We ran r²SCAN+rVV10 on RuO4 adsorbed on a full inhibitor layer of HCOOH (bound by HCOOH + OH* → CHO2* + H2O; 4.1 per nm²) on amorphous SiO2 with 4.1 OH per nm² (1.45 nm² cell) (remark: not checked against measurements; one patch of a glass that a learned potential made; the slab has a lower form) and found that its energy change on adsorption of the intact molecule (negative if bound) is -0.73 eV.
We ran optB88-vdW//r²SCAN+rVV10 on tris(dimethylamino)silane adsorbed on a full inhibitor layer of aniline (bound by aniline → C6H6N* + ½ H2; 1.9 per nm²) on bare Ru(0001) slab (in-plane cell area 1.57 nm²) (remark: not checked against measurements) and found that its energy change on adsorption of the intact molecule (negative if bound) is -1.05 eV.
We ran optB88-vdW//r²SCAN+rVV10 on MoO2Cl2 adsorbed on a full inhibitor layer of butylamine (bound by BuNH2 → C4H11N*; 1.7 per nm²), less one molecule per cell, on amorphous Si₃N₄, surface groups: 4.3 NH₂/nm² + 4.3 NH/nm² (in-plane cell area 1.16 nm²) (remark: not checked against measurements; one patch of a glass that a learned potential made; the slab has a lower form) and found that its energy change on adsorption of the intact molecule (negative if bound) is -1.67 eV.
When MoCl5 adsorbed on a full inhibitor layer of 1,2,4-triazole (bound by triazole → C2H3N3*; 2.7 per nm²) on bare W(110) slab (in-plane cell area 1.48 nm²) is calculated with optB88-vdW//r²SCAN+rVV10 (remark: not checked against measurements; the inhibitors move aside, over an unknown barrier), the energy change on adsorption of the intact molecule (negative if bound) is -2.26 eV.